Calculated properties

We ran r2SCAN+rVV10 on CsAgMgS2 [Cmme] and found that its a-axis hole effective mass is 0.35 m₀, its hole effective mass along [001] is 1.1 m₀ and its b-axis hole effective mass is 25 m₀.

When KPt2S3 [R-3m] is calculated with r2SCAN, the hole effective mass in the ab plane is 1.5 m₀ and the hole effective mass along [001] is 2.2 m₀.

When Rb2ZrAs2S6 [P-3] is calculated with r2SCAN+rVV10, the hole effective mass in the ab plane is 1.2 m₀ and the hole effective mass along [001] is 11 m₀.

We ran r2SCAN on SrLaAl3O7 [Cmm2] and found that its hole effective mass along [001] is 3.1 m₀, its a-axis hole effective mass is 10 m₀ and its b-axis hole effective mass is 15 m₀.

We ran r2SCAN+rVV10 on C5H11Cl2N3 [P2_1] and found that its effective mass of holes in the [101] direction is 4.2 m₀, its b-axis hole effective mass is 16 m₀ and its mh* (28° from a) is 34 m₀.

When SnN2S2 [C2/m] is calculated with r2SCAN+rVV10, the b-axis hole effective mass is 0.47 m₀, the a-axis hole effective mass is 0.68 m₀ and the mh* (⊥ ab plane) is 45 m₀.

We ran r2SCAN+rVV10 on C6H20N2O9Pt [P-1] and found that its b-axis hole effective mass is 15 m₀.

We ran r2SCAN on ZnSbAsO6 [P-31c] and found that its hole effective mass in the ab plane is 14 m₀ and its hole effective mass along [001] is 2.0 m₀.